Simulation summary

[r2SCAN] Si (Fd-3m), Pb on Si's site at the 90° Shockley partial, Burgers vector 1/6⟨112⟩, line along ⟨110⟩, glide plane (111), core structure: glide set, with the double-period reconstruction, one defect per 15.4 Å of line: Pb nearest-neighbour distance at the dislocation core (q = 0) = 2.61 Å, Löwdin charge on Pb at the dislocation core in charge state 0 = 0.08 e, distance from the dislocation core center to the most stable site, q = 0 = 4.1 Å, excess Voronoi cell volume in the defect-free core at its preferred segregation site (charge state 0) = 6.6 %
[r2SCAN] Pb-atom interstitial in amorphous SiCN:H film material with hydrogen concentration of 39 at.%, q = +2, ensemble mean over amorphous models, lowest-energy site in each (remark: this method missed its lab check; the glass is a bond-switching model): nearest-neighbour distance from Pb = 2.37 Å
[r2SCAN] Al (Fm-3m), Pb on Al's site at the top of the slip by 1/6[11-2] on (111): nearest-neighbour distance of Pb at the site closest to the fault plane = 2.915 Å, shortest bond length of Pb in the bulk-like region away from the fault = 2.93 Å, relaxation volume Ω_rel in the bulk-like region distant from the fault = 16.6 Å³